Computed values

formula & symmetry & system & functional & result \\
\hline
sinoite (Si$_2$N$_2$O) & - & substitutional B impurity at the Si site (B$_{\mathrm{Si}}$), charge +1, spin 1, about C1 symmetry, nucleus: B with 1 O at 1.42 Å and 3 N at 1.53 to 1.65 Å, part of the defect, 1.63 Å from the atom with the most spin & HSE & e²qQ/h for ¹¹B -1.07 MHz; EFG asymmetry (V$_{xx}$ − V$_{yy}$)/V$_{zz}$ 0.68; Voronoi atomic spin population ρ -0.024 electrons; s-projected spin magnetization within the atom's PAW sphere -0.007 electrons; site-projected net spin of p character (PAW sphere) -0.025 electrons \\
c-BN & - & N self-interstitial (N$_{\mathrm{i}}$), charge 0, spin 1/2, about D2 symmetry, nucleus: B with 4 N at 1.44 to 1.60 Å, 1.44 Å from the atom with the most spin, mean of 4 alike & r2SCAN on HSE06 geometries & e²qQ/h for ¹¹B 0.73 MHz; Voronoi atomic spin population ρ 0.015 electrons \\
alpha-quartz SiO2 & P3221 & B on Si's site next to Ga on Si's site, charge -1, spin 1/2, about C1 symmetry, nucleus: B with 4 O at 1.43 to 1.53 Å, part of the defect, 1.53 Å from the atom with the most spin & r2SCAN on HSE06 geometries & e²qQ/h for ¹¹B 0.89 MHz; Voronoi atomic spin population ρ -0.016 electrons \\
4H-SiC & - & B–B defect pair (B$_{\mathrm{Si}}$–B$_{\mathrm{C}}$), 4H polytype, charge -1, spin 1/2, on the hexagonal site of Si and the quasi-cubic site of C, about Cs symmetry, nucleus: B with 3 C at 1.69 to 1.70 Å, part of the defect, 2.05 Å from the atom with the most spin & HSE & e²qQ/h for ¹¹B 1.85 MHz; EFG asymmetry (V$_{xx}$ − V$_{yy}$)/V$_{zz}$ 0.01; Voronoi atomic spin population ρ 0.217 electrons; s-projected spin magnetization within the atom's PAW sphere 0.008 electrons; site-projected net spin of p character (PAW sphere) 0.119 electrons \\